First-principles data

* Sc6PdAuIn4 (No. 139): PET-MAD-S 1.6 (machine-learned potential) G_Hill 32.83 GPa, Hill-averaged Young's modulus 84.75 GPa, stiffness matrix element C11 111.2 GPa, stiffness matrix element C12 28.98 GPa, stiffness matrix element C13 59.14 GPa, stiffness matrix element C33 92.61 GPa
* NbTiMo4 (Cmm2): SevenNet-l3i5 (machine-learned potential) G_Hill 38.52 GPa, Hill-averaged Young's modulus 109.0 GPa, Poisson's ratio νH in the Hill approximation 0.414, longitudinal sound speed in the polycrystalline material 5.423 km s⁻¹, S-wave velocity of the polycrystalline material 2.074 km s⁻¹, Debye temperature (elastic) 276.7 K